r²SCAN run on B on W's site in amorphous WN, mean over sites (remark: not checked against measurements; a learned potential made the glass; some hops differ from the host atom's; only 2 sites gave a value; sites were chosen for an easy hop of the host's atom) finished: difference in vacancy-mediated diffusion activation energy from W self-diffusion, taken as barrier difference less vacancy binding energy = -0.16 eV
RPBE on r²SCAN geometries run on Ru on W's site in amorphous W36Si14N50, mean over sites (remark: not checked against measurements; a learned potential made the glass; some hops don't start from their lowest state; only 2 sites gave a value; sites were chosen for an easy hop of the host's atom) finished: difference in vacancy-mediated diffusion activation energy from W self-diffusion, taken as barrier difference less vacancy binding energy = -0.09 eV
PBEsol on r²SCAN geometries run on Rh substituting for W in amorphous Ni55W45, site-averaged (remark: the same calculation in r2SCAN missed its lab check; a learned potential made the glass; only 1 site gave a value; sites were chosen for an easy hop of the host's atom) finished: difference in vacancy-mediated diffusion activation energy from W self-diffusion, taken as barrier difference less vacancy binding energy = -0.38 eV
r²SCAN run on Ag substituting for W in amorphous WSi2, site-averaged (remark: not checked against measurements; a learned potential made the glass; other atoms move most in some hops; some hops end in hardly any well; some hops differ from the host atom's; sites were chosen for an easy hop of the host's atom) finished: difference in vacancy-mediated diffusion activation energy from W self-diffusion, taken as barrier difference less vacancy binding energy = -1.98 eV